Formula; Space group; Case; Functional; Remark; CBM depth below vacuum [eV]; lab value
monoclinic PbSnI4; P2/m, No. 10; 2D sheet, number of layers: 1; HSE06@PBE; -; 3.51; -
Ge2SeTe; Cm; (010) surface, 4.0 Å film; LDA; -; 4.28; -
MoSSe; Pm; sheet, 1 layer; LDA; doubtful; 4.35; -
(10-10) wurtzite cadmium selenide surface; -; d_slab = 14.8 Å; LDA; -; 4.87; CdSe (P63mc): electron affinity = 4.95 eV (approximate value)
(1 1 0) zinc-blende aluminum nitride surface; -; d_slab = 7.7 Å; PBE+D3; -; 3.16; AlN (wurtzite, P63mc): electron affinity = 1.9 eV (298 K)
(1 1 0) tetragonal Pb5S4Se surface; I4/mmm, No. 139; d_slab = 5.9 Å; r²SCAN; -; 2.65; -
CsCl (cesium chloride); -; thin (001)-oriented layer, roughly 11 angstroms thick; HSE; -; 0.93; -
(10-10) trigonal InSc2N3 surface; P-3m1, No. 164; d_slab = 8.4 Å; GGA-PBE; -; 3.46; -
monoclinic PbSeO3 (lead selenite); P21/m, No. 11; 2D sheet, 3 ML; HSE06@PBE; -; 2.65; -
(0 1 0) orthorhombic GeSc2SeTe3 surface; Imm2, No. 44; d_slab = 8.7 Å; r²SCAN; -; 4.10; -
ZnSnN2; R3m; (11-20) surface, 6.8 Å film; GGA-PBEsol; -; 4.81; -
skippenite (Bi2Se2Te); R-3m, No. 166; 2D sheet, 2 ML; r2SCAN+D3(BJ); -; 4.73; -
(11-20) trigonal PbSiC2 surface; P3m1, No. 156; d_slab = 5.1 Å; LDA; -; 4.58; -
(1 0 0) tetragonal Cd2SSe surface; P4/nmm, No. 129; d_slab = 4.0 Å; LDA; -; 4.62; -
LiF; Fm-3m; (110) surface, 9.9 Å film; GGA-PBE; -; 1.04; LiF (Fm-3m): electron affinity = 1 eV (nanostructure, 15 nm nanocrystalline film on Si(001), not epitaxial, (e)
monoclinic In2TeSe; Cm, No. 8; 2D sheet, number of layers: 1; PBE+D3(BJ); doubtful; 4.14; -
(11-20) rhombohedral Li2CdZnP2 surface; R3m, No. 160; d_slab = 6.3 Å; PBE0@PBE; -; 2.96; -
rhombohedral PbSiAs2; R3m, No. 160; 2D sheet, number of layers: 1; GGA-PBE; doubtful; 3.52; -
(0001) α-quartz silica surface; P3121, No. 152; d_slab = 7.4 Å; GGA-PBE; -; 4.97; SiO2 (amorphous): electron affinity = 0.9 eV (300 K, approximate)
Sc2F3Br3; -; Te substituting for Br in a sheet, 1 in 12; r2SCAN+rVV10; doubtful; 4.44; -
rhombohedral Sb2SeTe2; R3m, No. 160; 2D sheet, number of layers: 1; r2SCAN+D3(BJ); doubtful; 4.66; -
(11-20) rhombohedral Sn2GeSi surface; R3m, No. 160; 6.4 Å thick hydrogen-passivated film; r2SCAN+D3(BJ); -; 3.35; -
tetragonal SiS2; I-42d; (110) surface, 13.6 Å film; r²SCAN; -; 4.21; -
(1 1 0) tetragonal SnGeTe2 surface; P4/mmm, No. 123; d_slab = 12.2 Å; HSE; -; 3.64; -